r2SCAN+rVV10 predicts that Sr3(BO3)2 (R-3c) has a bulk modulus of 86 GPa.
r2SCAN predicts that Sc3Ru2Si3 (Cmcm) has a bulk modulus of 137 GPa.